Q: What does transition-state theory on r²SCAN+rVV10 (no better than guessing on published processes) give for the initial uptake of bis(cyclopentadienyl)ruthenium with no inhibitor on bare Ru(0001) versus dried amorphous SiO2, with strained, exposed Si and 1.4 free OH per nm² (precursor pressure of 10 Pa) (remark: this method missed its lab check on sticking probabilities; first steps on ideal surfaces, not a film's selectivity; one patch of a glass that a learned potential made; the limits are for a further step that takes 1 s or no time; the slab has a lower form; this approach missed its lab check on selectivity; uptake on Ru(0001) may be too high)?
A: The lower limit of log10 of the uptake rate on Ru(0001) over that on dried SiO2 (150 °C) is 7.5, the lower limit of log10 of the uptake rate on Ru(0001) over that on dried SiO2 (250 °C) is 6.9, the lower limit of log10 of the uptake rate on Ru(0001) over that on dried SiO2 (350 °C) is 6.5, the upper limit of log10 of the uptake rate on Ru(0001) over that on dried SiO2 (150 °C) is 17.0, the upper limit of log10 of the uptake rate on Ru(0001) over that on dried SiO2 (250 °C) is 16.8 and the upper limit of log10 of the uptake rate on Ru(0001) over that on dried SiO2 (350 °C) is 15.6.